First-principles data

We ran r²SCAN+rVV10 on the (001) surface plane of Hf2MgO5 (Cmcm, No. 63) (5.2 Å thick film) and found that its electron affinity is 1.93 eV.
We ran TASK on the (110) surface of BeSiSb2 (I-42d) (12.3 Å film) and found that its electron affinity is 4.48 eV.